methylated amorphous SiO2 (a model of SiOCH), with 2.8 Si-CH3 and 1.4 OH per nm², reaction O-H* + Ru(tmm)(CO)3 → O-Ru(CO)3(tmm·H)* (Ru(tmm)(CO)3 = tricarbonyl(trimethylenemethane)ruthenium) at a full inhibitor layer of tris(dimethylamino)(methyl)silane (bound by SiMe(NMe2)3 + H* → SiC5H15N2* + C2H7N; 0.7 per nm²), 1.45 nm² cell / r2SCAN+rVV10 (remark: one patch of a glass that a learned potential made; the slab may have a lower form) / Bader charge of the reacting O atom at the transition state: -1.43 e / Bader charge of the reacting H atom at the transition state: 0.51 e / Bader charge of the reacting Ru atom at the transition state: 1.03 e / Bader charge of the reacting C atom at the transition state: -0.18 e
clean (-111)-oriented slab of monoclinic HfO2, etch step *Hf + *OH + HBr(g) → *Hf-Br + H2O(g) (HBr turning OH into H2O; once the site has reacted with 1 HBr), 1.31 nm^2 surface supercell / r2SCAN+rVV10 / Bader charge of the reacting O atom at the transition state: -1.29 e / Bader charge of the reacting Br atom at the transition state: -0.31 e / Bader charge of the reacting H atom at the transition state: 0.31 e
amorphous Al2O3 film surface with an areal OH density of 7.2/nm², reaction Mo(C6H6)2 → Mo(C6H6)* + C6H6 at a full inhibitor layer of acetic acid (bound by AcOH + OH* → C2H3O2* + H2O; 5.4 per nm²), less one molecule per cell,, simulation cell cross-section 1.11 nm² / r2SCAN+rVV10 (remark: an unconfirmed saddle; one patch of a glass that a learned potential made; the reference layer relaxed to a lower form; the slab has a lower form) / Bader charge of the reacting O atom at the transition state: -1.50 e / Bader charge of the reacting Mo atom at the transition state: 1.17 e